DFT results

At the MACE-MPA-0 (machine-learned potential) level, a neutral Se-site vacancy (V_Se) (site 1 of 4) in ordered Cd0.75Zn0.25Se (Pm, monoclinic) (32-atom cell, μi = μi(pure element)) shows an energy of formation of 2.62 eV.
At the optB88-vdW level, neutral C at an interstitial site (C_i) in Ag-Cu-Al compound Ag2Cu3Al2 (R3m, rhombohedral) (28-atom cell, μi = μi(pure element)) (remark: doubtful: it includes the strain energy of another functional's geometry) shows an energy of formation of 1.98 eV.
According to PET-OMAD-S (machine-learned potential), a neutral Nb vacancy in Be12Nb (I4/mmm) (52-atom cell, Nb-rich) has an energy of formation of 4.04 eV.
According to DFT (PBEsol), a neutral In-on-Rh antisite (In_Rh) in Rh-In compound RhIn2 (I4/mcm, tetragonal) (24-atom simulation cell, Rh-rich chemical potentials) has an energy of formation of 2.41 eV.